First-principles data

Compound & Symmetry & Method & Heat of formation [eV per atom] \\
\hline
In₄Ga₂As₃Sb₃ & C2, monoclinic & MACE-MPA-0 (machine-learned potential) & -0.19 \\